Calculations on GeSi2 (P-3m1) (+1% biaxial strain in the (0001) plane) with GLLB-SC yield a calculated smallest direct gap of 1.502 eV.
With PET-OMAD-S (machine-learned potential), we obtain for tetragonal Al1 Au1 Ti1 (I4mm) a lowest optical phonon at the zone centre (negative if imaginary) of 120.2 cm⁻¹.
With PET-OMat-S (machine-learned potential), we obtain for Co3MoN4 (Pmn21) (remark: without LO-TO splitting) a highest zone-center phonon of 671 cm⁻¹.
With HSE06 hybrid DFT, we obtain for Nb2C (P-3m1) (-1.2% uniaxial strain along [0001]) (remark: without LO-TO splitting) a highest zone-center phonon of 644 cm⁻¹.
Calculations on hexagonal Ca3 Si5 (P-62m) with HSE06 hybrid DFT yield a density of states within about 0.2 eV of the Fermi level of 0.309 states/eV per atom, a shear modulus (Hill average) of 41.20 GPa, a Young's modulus (Hill average) of 97.99 GPa, an elastic constant C11 of 114.0 GPa, an elastic constant C12 of 21.25 GPa and an elastic constant C13 of 25.95 GPa.
With DFT (PBEsol), we obtain for monoclinic F3 N1 Sr3 (P2_1/m) a bulk modulus of 56 GPa.
With r2SCAN meta-GGA, we obtain for orthorhombic Cu1 Ru1 Zr4 (Cmmm) (-1% biaxial strain in the (100) plane) a longest distance from Zr to its first shell of neighbours of 3.271 Å and a strain normal to the (100) plane of 1.021 %.
With r2SCAN meta-GGA, we obtain for SrSe (P63/mmc) (remark: without LO-TO splitting) a highest zone-center phonon of 184 cm⁻¹.